When an ordered monolayer of the amine C12H27N (R-NH2 → RNH2*, R = dodecyl) on adsorbate-free α-Al2O3(0001) (Γ = 2.56 molecules nm⁻², 1/cell) is calculated with rev-vdW-DF2, the number of gauche bonds in the tails is 0 per cell, the mean number of bonds to the surface is 1 per molecule and the bond length from the molecule's N to the surface's Al is 1.97 Å.

When an ordered monolayer of the alkyne C12H5F17 (R-C≡CH → RCC* + ½ H2, R = 1H,1H,2H,2H-perfluorodecyl) on clean copper (111) surface (Γ = 3.04 molecules nm⁻², 1/cell) is calculated with rev-vdW-DF2, the number of gauche bonds in the tails is 0 per cell, the mean number of bonds to the surface is 5 per molecule and the mean bond length from the molecule's C to the surface's Cu is 2.19 Å.

We ran rev-vdW-DF2 on an ordered monolayer of the amine C8H19N (R-NH2 → RNH2*, R = octyl) on pristine m-HfO2(-111) (Γ = 4.58 molecules nm⁻², 2/cell) and found that its number of gauche bonds in the tails is 0 per cell, its mean number of bonds to the surface is 1 per molecule and its mean bond length from the molecule's N to the surface's Hf is 2.42 Å.